{"formula": "Sr2CuO4", "sg": "I4/mmm", "case": "+1.5% uniaxial strain along [001]", "xc": "vdW-DF", "energy relative to the unstrained cell [meV/atom]": 1.438, "uniaxial stress, positive in tension [GPa]": 2.025}
{"formula": "CdInAlO4", "sg": "R3m", "case": "+1.6% biaxial strain in the (11-20) plane", "xc": "MACE-MPA-0+D3(BJ) (machine-learned potential)", "energy relative to the unstrained cell [meV/atom]": 4.753, "mean in-plane stress, positive in tension [GPa]": 3.834}
{"formula": "In9ScLa2", "sg": "P-3m1, no. 164", "case": "+2% biaxial strain in the (0001) plane", "xc": "GGA-PBEsol", "remark": "doubtful", "energy relative to the unstrained cell [meV/atom]": 6.549}
{"formula": "Mo2Ti2CN", "sg": "Imm2, no. 44", "case": "+1.6% biaxial strain in the (100) plane, other dimensions held", "xc": "PET-OMat-S (machine-learned potential)", "energy relative to the unstrained cell [meV/atom]": 9.487, "mean in-plane stress, positive in tension [GPa]": 7.406}
{"formula": "SnSi3O8", "sg": "Immm", "case": "+3% biaxial strain in the (010) plane", "xc": "r2SCAN+D3(BJ)-ATM", "energy relative to the unstrained cell [meV/atom]": 31.64, "mean in-plane stress, positive in tension [GPa]": 18.06}
{"formula": "Fe4CoNi3", "sg": "I4/mmm", "case": "-1.5% uniaxial strain along [001]", "xc": "SevenNet-0 (machine-learned potential)", "energy relative to the unstrained cell [meV/atom]": 0.706, "uniaxial stress, positive in tension [GPa]": -1.298}
{"formula": "Ti2CN", "sg": "P4/mmm, no. 123", "case": "+0.5% biaxial strain in the (100) plane", "xc": "PET-OMat-S (machine-learned potential)", "energy relative to the unstrained cell [meV/atom]": 0.804, "mean in-plane stress, positive in tension [GPa]": 2.617}
{"formula": "AuScSi", "sg": "P-6m2, no. 187", "case": "-1.5% biaxial strain in the (0001) plane", "xc": "GGA-PBEsol", "energy relative to the unstrained cell [meV/atom]": 7.984, "mean in-plane stress, positive in tension [GPa]": -5.016}
{"formula": "TiHfO4", "sg": "Pc, no. 7", "case": "+3.6% uniaxial strain along [010], other dimensions held", "xc": "GGA-PBE", "energy relative to the unstrained cell [meV/atom]": 12.05, "uniaxial stress, positive in tension [GPa]": 9.801}
{"formula": "rock-salt SnSe", "sg": "Fm-3m, no. 225", "case": "+1.6% biaxial strain in the (001) plane", "xc": "GGA-PBE", "energy relative to the unstrained cell [meV/atom]": 5.746, "mean in-plane stress, positive in tension [GPa]": 1.890}
{"formula": "α-cristobalite SiO2", "sg": "P41212, no. 92", "case": "+3.38% shear strain between [110] and [001]", "xc": "non-SCC DFTB (tight binding)", "energy relative to the unstrained cell [meV/atom]": 3.417, "shear stress [GPa]": 2.402}
{"formula": "Ru2Co4NiPt", "sg": "P2/m", "case": "+3% biaxial strain in the (010) plane, other dimensions held", "xc": "MACE-MPA-0 (machine-learned potential)", "energy relative to the unstrained cell [meV/atom]": 32.13, "mean in-plane stress, positive in tension [GPa]": 12.72}